ScMnSb2 (space group P4/nmm) was studied in r²SCAN, where its mean atomic volume equals 22 Å³/atom.
Mg<sub>3</sub>ZnGa<sub>12</sub> (space group P4/mmm) was studied in r²SCAN, where its Zn 3d orbital occupancy per atom equals 10, its mean energy of the filled zinc 3d states measured from the Fermi level equals -7.79 eV, its Ga 4s orbital occupancy per atom equals 1.3, its mean energy of the filled gallium 4s states measured from the Fermi level equals -5.63 eV, its Ga 4p orbital occupancy per atom equals 2.2 and its mean energy of the filled gallium 4p states measured from the Fermi level equals -4.07 eV.
Co2P3O10 (space group P-1) was studied in HSE06, where its calculated minimum direct band gap equals 1.43 eV.
NaCl-type praseodymium nitride was studied in r²SCAN (remark: 4f levels left out), where its linear pressure coefficient of E<sub>g</sub> equals -11.9 meV/GPa, its calculated volume deformation potential of the band gap a<sub>V</sub> equals 1.69 eV, its calculated a<sub>V</sub> (lowest direct gap) equals 2.94 eV and its inverse volume compressibility equals 142 GPa.